When the (110) surface of Ag2HgSnSe4 [Pmn21] (ending in HgSe over AgSe) is calculated with r2SCAN+rVV10, the outer atoms move out from slab middle (Hg) is -0.70 Å and the outer atoms move out from slab middle (Se) is 0.10 Å. When the (010) surface plane of Sc8RhPd2 [C2/m] (top layer Sc8RhPd2, then Sc8RhPd2) is calculated with r²SCAN, the outer atoms move out from slab middle (Rh) is -0.45 Å and the outer atoms move out from slab middle (Pd) is -0.34 Å. We ran r2SCAN+U+rVV10 on the (0001) surface plane of Cs3Cr2Cl9 [P63/mmc] (top layer Cs, then 3 Cl) and found that its outer atoms move out from slab middle (Cs) is -0.10 Å. We ran r2SCAN+U on the (01-12) surface plane of AlCrF6 [R-3] (top layer F, then 2 F) and found that its outer atoms move out from slab middle (F) is 0.03 Å. When the (103) surface plane of CaIr2Ge2 [I4/mmm] (top layer Ir, then Ge) is calculated with r²SCAN, the outer atoms move out from slab middle (Ir) is -0.35 Å. When the (103) surface plane of K4Ru2OCl10 [I4/mmm] (top layer a half-occupied layer of KO, then 2 Cl) is calculated with r2SCAN+rVV10, the outer atoms move out from slab middle (K) is 0.00 Å and the outer atoms move out from slab middle (O) is -0.03 Å. We ran r2SCAN+rVV10 on the (11-2) surface of Sb2Se3 [P21/c] (ending in Se over Se (out of SbSe), half a plane of Se, Sb (out of SbSe) and Sb) and found that its outer atoms move out from slab middle (Se) is -0.28 Å. When the (100) surface of U2Co2Al [P4/mbm] (ending in half a plane of Al over Co) is calculated with r²SCAN, the outer atoms move out from slab middle (Al) is -0.13 Å. When the (001) surface plane of YbRh2Si2 [I4/mmm] (top layer a half-occupied layer of Yb, then Si) is calculated with r²SCAN, the outer atoms move out from slab middle (Yb) is -0.28 Å. We ran r2SCAN+rVV10 on the (001) surface of BiSbSe3 [Pnma] (ending in Se over Sb) and found that its outer atoms move out from slab middle (Se) is 0.02 Å. When the (100) surface plane of Yb2Cr2C3 [C2/m] (top layer C, then Cr) is calculated with r²SCAN, the outer atoms move out from slab middle (C) is -0.42 Å. We ran r²SCAN on the (10-11) surface plane of La5Si3O13 [P63/m] (top layer a half-occupied layer of O, then La, O, a half-occupied layer of O and LaSiO) and found that its outer atoms move out from slab middle (O) is -0.18 Å. When the (112) surface of LaAgIn5 [P4/mmm] (ending in 2 In over LaAgIn) is calculated with r²SCAN, the outer atoms move out from slab middle (In) is 0.06 Å. We ran r²SCAN on the (0001) surface plane of ZrCuGa [P63/mmc] (top layer a half-occupied layer of Zr, then CuGa) and found that its outer atoms move out from slab middle (Zr) is -0.34 Å. We ran r²SCAN on the (001) surface plane of Sc5AsSe4 [Immm] (top layer ScSe, then Se) and found that its outer atoms move out from slab middle (Se) is 0.11 Å and its outer atoms move out from slab middle (Sc) is -0.30 Å. We ran r2SCAN+rVV10 on the (11-20) surface plane of Mg4CdTe5 [P3m1] (top layer Mg4CdTe5, then Mg4CdTe5) and found that its outer atoms move out from slab middle (Mg) is -0.54 Å and its outer atoms move out from slab middle (Cd) is -0.54 Å. When the (001) surface plane of Sc2Se3 [Fddd] (top layer ScSe2, then Sc2Se2) is calculated with r²SCAN, the outer atoms move out from slab middle (Se) is 0.09 Å and the outer atoms move out from slab middle (Sc) is -0.28 Å. We ran r²SCAN on the (10-11) surface plane of AgScS2 [P-3m1] (top layer a half-occupied layer of Ag, then S) and found that its outer atoms move out from slab middle (Ag) is -1.14 Å. We ran r²SCAN on the (101) surface plane of CaC2-type YC2 (top layer a half-occupied layer of Y, then C) and found that its outer atoms move out from slab middle (Y) is -0.32 Å. When the (001) surface plane of MgPd5As [P4/mmm] (top layer a half-occupied layer of As, then 2 Pd) is calculated with r²SCAN, the outer atoms move out from slab middle (As) is -0.39 Å. We ran r²SCAN on the (001) surface plane of Sm2BiO2 [I4/mmm] (top layer a half-occupied layer of Bi, then Sm) and found that its outer atoms move out from slab middle (Bi) is -0.08 Å. We ran r2SCAN+rVV10 on the (120) surface plane of Ba(OH)2·H2O [Pmc21] (top layer H, then a half-occupied layer of O2H2, a half-occupied layer of O2H2, O, Ba, H and H) and found that its outer atoms move out from slab middle (H) is -0.49 Å. When the (10-11) surface plane of Al2S3 [R-3c] (top layer S, then Al, S and Al) is calculated with r²SCAN, the outer atoms move out from slab middle (S) is 0.23 Å. We ran r²SCAN on the (100) surface plane of A15 Ta3Au (top layer a half-occupied layer of Ta, then Ta2Au) and found that its outer atoms move out from slab middle (Ta) is -0.19 Å.